{"compound": "polar orthorhombic (Pca21) Hf₀.₅Zr₀.₅O₂ with Ca on 3.12% of the cation sites and compensating vacancies on 1.56% of the O sites", "system": "ε = +3% (biaxial), (111) film, Zr₁₆Hf₁₅CaO₆₃ SQS supercell, uniform P reversal, oxygen moving across the cation planes via a Pbcm structure", "method": "PBEsol", "remark": "the same calculation in r2SCAN+rVV10 missed its lab check; real films switch at far lower fields", "intrinsic coercive field from the path's steepest slope (forward) [MV/cm]": 17.6, "intrinsic coercive field from the path's steepest slope (backward) [MV/cm]": 17.7}
{"compound": "wurtzite AlN with Sc on 33.3% of the cation sites", "system": "(0001) film at -1% biaxial strain, one quasi-random Al32Sc16N48 cell, uniform polarization reversal through the layered hexagonal structure", "method": "r2SCAN+rVV10", "remark": "this method missed its lab check; real films switch at far lower fields", "intrinsic coercive field from the path's steepest slope (forward) [MV/cm]": 26.8, "intrinsic coercive field from the path's steepest slope (backward) [MV/cm]": 26.7}
{"compound": "wurtzite GaN with Sc on 8.33% of the cation sites", "system": "(0001) film at +2% biaxial strain, one quasi-random Ga44Sc4N48 cell, uniform polarization reversal through the layered hexagonal structure", "method": "LDA", "remark": "the same calculation in r2SCAN+rVV10 missed its lab check; real films switch at far lower fields", "intrinsic coercive field from the path's steepest slope (forward) [MV/cm]": 33.1, "intrinsic coercive field from the path's steepest slope (backward) [MV/cm]": 33.1}
{"compound": "Y/Nb co-substituted Pca2₁ ZrO₂ (Y on 12.5% of cation sites, Nb on 12.5% of cation sites)", "system": "fully relaxed, one Zr₂₄Y₄Nb₄O₆₄ SQS, uniform switching through the tetragonal P4_2/nmc structure", "method": "r2SCAN+rVV10", "remark": "this method missed its lab check; real films switch at far lower fields", "intrinsic coercive field from the path's steepest slope (forward) [MV/cm]": 6.5, "intrinsic coercive field from the path's steepest slope (backward) [MV/cm]": 7.7}
{"compound": "AlN (wurtzite), Y content 4.17% of cation sites", "system": "stress-free, one Al₄₆Y₂N₄₈ SQS, homogeneous ferroelectric reversal along the path through the layered-hexagonal nonpolar reference", "method": "r²SCAN", "remark": "the same calculation in r2SCAN+rVV10 missed its lab check; real films switch at far lower fields", "intrinsic coercive field from the path's steepest slope (forward) [MV/cm]": 31.1, "intrinsic coercive field from the path's steepest slope (backward) [MV/cm]": 31.0}
{"compound": "polar orthorhombic (Pca21) ZrO2 with La on 3.12% of the cation sites, Ga on 3.12% of the cation sites and compensating vacancies on 1.56% of the O sites", "system": "stress-free, one quasi-random Zr30LaGaO63 cell, uniform polarization reversal through the tetragonal structure", "method": "r²SCAN", "remark": "the same calculation in r2SCAN+rVV10 missed its lab check; real films switch at far lower fields", "intrinsic coercive field from the path's steepest slope (forward) [MV/cm]": 7.4, "intrinsic coercive field from the path's steepest slope (backward) [MV/cm]": 5.2}
{"compound": "orthorhombic Pca2₁ HfO₂", "system": "(001) orientation, -3% biaxial strain, uniform P reversal, polar ↔ spacer layer exchange", "method": "PBEsol", "remark": "the same calculation in r2SCAN+rVV10 missed its lab check; real films switch at far lower fields", "intrinsic coercive field from the path's steepest slope (forward) [MV/cm]": 20.5, "intrinsic coercive field from the path's steepest slope (backward) [MV/cm]": 21.3}
{"compound": "polar orthorhombic (Pca21) ZrO₂ with Y on 6.25% of the cation sites and compensating vacancies on 1.56% of the O sites", "system": "0% biaxially strained (111) film, disorder represented by a single Zr₃₀Y₂O₆₃ SQS, concerted polarization flip, polar and spacer layers exchanging roles", "method": "r2SCAN+rVV10", "remark": "this method missed its lab check; real films switch at far lower fields", "intrinsic coercive field from the path's steepest slope (forward) [MV/cm]": 7.5, "intrinsic coercive field from the path's steepest slope (backward) [MV/cm]": 5.6}